1. Au2 Cu4 Pt3 (#12): PET-MAD-S 1.6 (machine-learned potential) cell volume per atom 14.3 A^3/atom
2. Mn2FeNi2 (C2/m): MEAM (force field) cell volume per atom 11.8 A^3/atom